Simulation summary

formula & symmetry & case & experimental value & method & remark & result \\
\hline
Lu4Mn3O12 & I4/mmm & - & - & PBE+U & - & net spin moment 0.47 μB/atom \\
Hg$_3$S$_2$Se & P3m1 & - & - & MACE-MPA-0 (machine-learned potential) & - & mean atomic volume 28.4 Å³/atom \\
BiYO2Te & I4mm & - & - & AM05 & - & orientationally averaged effective hole mass (harmonic average) 0.374 m0 \\
In$_3$Al$_2$GaSe$_6$ & - & freestanding sheet, strained +1.5% along both in-plane axes & - & WC & doubtful & electron affinity (EA) 4.49 eV \\
GaB$_5$N$_3$P$_3$ & P-6m2 & at 1.5 gigapascals & - & HSE06@PBE & - & theoretical energy gap 0.90 eV \\
B2 PtAl & - & - & - & DFT (PBEsol) & - & bulk modulus 203 GPa \\
Mo$_3$C$_2$P & R32 & +1% (0001) biaxial strain & - & revPBE & - & density of states N(E) averaged over approximately E$_F$ ± 0.2 eV 0.284 states/eV per atom \\
InGa$_3$Al$_2$N$_6$ & P-4m2 & -1.5% (110) biaxial strain & - & PET-OMat-S (machine-learned potential) & - & energy relative to the unstrained structure 4.330 meV/atom; mean biaxial stress (tension positive) -3.910 GPa \\
β-tin selenide & Cmcm & (010) in-plane biaxial strain of +2%, no out-of-plane cell relaxation & - & DFT-LDA & without LO-TO splitting & maximum zone-center phonon frequency (no LO-TO splitting) 169 cm⁻¹ \\
PbSiGe$_2$ & Pmm2 & - & - & DFT (PBE) & doubtful & density of states N(E) averaged over approximately E$_F$ ± 0.2 eV 0.096 states/eV per atom \\
Sr$_3$VMnO$_8$ & R3m & - & - & SevenNet-0 (machine-learned potential) & - & mean atomic volume 14.6 Å³/atom \\
ZrGeSiN4 & Cm & - & - & mBJ & - & orientationally averaged effective hole mass (harmonic average) 0.871 m0 \\
ScPb$_2$TaO$_6$ & Pmm2 & - & - & DFT (PBEsol) & - & mean atomic volume 13.6 Å³/atom \\
MoWO$_5$ & Amm2 & - & - & DFT (PBEsol) & - & mean atomic volume 13.1 Å³/atom \\
Ga5AlN6 & Cm & - & - & DFT (PBE) & doubtful: it includes the strain energy of another functional's geometry & formation energy from the elements -0.74 eV/atom \\
WTe2 & - & sheet, +1.6% uniaxial strain in its plane, at right angles to a shortest lattice vector, other dimensions held & - & Stillinger-Weber (force field) & - & energy relative to the unstrained structure 2.512 meV/atom; uniaxial stress (tension positive) 1.352 N/m \\
silica & Pna2$_1$ & under +0.75% shear between [100] and [010] & unstrained SiO2 (amorphous): band gap 8.9 eV (approximate) & HSE06 hybrid DFT & - & theoretical energy gap 7.42 eV \\
CdMgSSe & R3m & - & - & DFT-LDA & - & Hill shear modulus 17.05 GPa; VRH-averaged elastic modulus E 46.67 GPa; elastic stiffness constant C$_{11}$ 88.58 GPa; elastic stiffness constant C$_{12}$ 48.44 GPa; elastic stiffness constant C$_{13}$ 42.04 GPa \\
Rb2SBr3I3 & R3m & +1.5% shear strain between [0001] and [1-100] & - & GLLB-SC & doubtful & effective mass of electrons 0.29 m0 \\
gallium nitride & - & -0.75% (0001) biaxial strain & - & r2SCAN meta-GGA & - & energy relative to the unstrained structure 1.996 meV/atom; mean biaxial stress (tension positive) -3.523 GPa \\
Co$_2$PdFe & P2$_1$/m & -0.75% (001) biaxial strain & - & DFT (PBEsol) & - & mean atomic volume 11.8 Å³/atom \\
GeSc2Se2Te2 & Imm2 & at 3 GPa & - & DFT (PBE) & - & mean atomic volume 25.3 Å³/atom \\
CoPd$_3$Ni$_2$ & Amm2 & - & - & DFT-LDA & - & net spin moment 0.74 μB/atom \\
Li$_2$InN & Cmcm & - & - & PET-MAD-S 1.6 (machine-learned potential) & doubtful: it relaxed to a cell whose proportions differ from the given one's by over 8% & formation energy from the elements -0.27 eV/atom \\
GdNi$_5$ & P6/mmm & ε_[11-20] = -1.5%, uniaxial & unstrained GdNi5 (P6/mmm): saturation moment per atom 1.13 μB & LDA+U & - & net spin moment 0.99 μB/atom \\
TaW$_3$S$_8$ & Pmm2 & at 8 gigapascals & - & r2SCAN+D3(BJ) & - & density of states N(E) averaged over approximately E$_F$ ± 0.4 eV 0.200 states/eV per atom \\
rubidium lead trichloride & Pm-3m & at 2 gigapascals & - & DFT-LDA & - & lowest zone-center optical phonon frequency (negative if imaginary) -50.82 cm⁻¹ \\
RuFeSi$_2$ & P4/mmm & at 6 gigapascals & - & PW91 & - & density of states N(E) averaged over approximately E$_F$ ± 0.2 eV 0.267 states/eV per atom; ⟨v$_F$⟩ 3.138 10⁵ m/s \\
B2 TiAl & Pm-3m & - & - & DFT-LDA & - & density of states N(E) averaged over approximately E$_F$ ± 0.2 eV 1.144 states/eV per atom; ⟨v$_F$⟩ 2.780 10⁵ m/s; energy relative to the CuPt-type phase -84.21 meV/atom \\
In2GaAlN4 & Cm & - & - & GFN1-xTB (tight binding) & - & mean atomic volume 14.7 Å³/atom \\
1T-HfSe2 & P-3m1 & -1.5% biaxial strain in the (0001) plane & - & r2SCAN+rVV10 & - & mean atomic volume 24.6 Å³/atom \\
CdZnSeTe & R3m & -1.2% (10-10) biaxial strain & - & PET-OMat-S (machine-learned potential) & without LO-TO splitting & maximum zone-center phonon frequency (no LO-TO splitting) 200 cm⁻¹ \\